{"compound": "monoclinic BaAgAuSiTe4", "space_group": "C2, No. 5", "method": "HSE06 hybrid DFT", "calculated minimum direct energy gap [eV]": 0.43, "calculated E_g^SOC [eV]": 0.45, "calculated spin-orbit-corrected direct band-gap energy [eV]": 0.45}
{"compound": "tetragonal Rb3MnH5", "space_group": "I4/mcm, No. 140", "method": "HSE06 hybrid DFT", "calculated minimum direct energy gap [eV]": 3.84}